DFT results

CaIrO3 [Cmcm]; revPBE+D3; μ_spin(Ir) 0.33 μ_B